crystal & space group & theory & remark & ΔH_f [eV atom⁻¹] \\
\hline
ScTaNb2Mn2 & Imm2 & SevenNet-0 (machine-learned potential) & - & 0.04 \\
CdZnSSe & P3m1, no. 156 & DFT (PBEsol) & - & -0.60 \\
Lu8O8STe3 & P4/mmm, no. 123 & MACE-MPA-0 (machine-learned potential) & - & -3.09 \\
Cu3NbS2O2 & Cmm2 & DFT (PBEsol) & - & -0.83 \\
NaBiTe2 & R-3m, no. 166 & LAK & doubtful: it includes the strain energy of another functional's geometry & -0.53 \\
Ni4SiHf3 & Pm, no. 6 & DFT (PBEsol) & - & -0.52 \\
GeSiO4 & P63mc & MACE-MPA-0+D3(BJ) (machine-learned potential) & - & -2.31 \\
Sr2HfSnO6 & P4/mmm, no. 123 & DFT (PBE) & - & -2.79 \\
HfZr2SiO8 & Amm2, no. 38 & SevenNet-0 (machine-learned potential) & - & -3.03 \\
Y3LuO6 & R3 & WC & doubtful: it includes the strain energy of another functional's geometry & -3.63 \\
Be3ZnSe4 & P3m1, no. 156 & WC & - & -0.68 \\
Cd2SeTe & R-3m & r²SCAN+rVV10 & - & -0.50 \\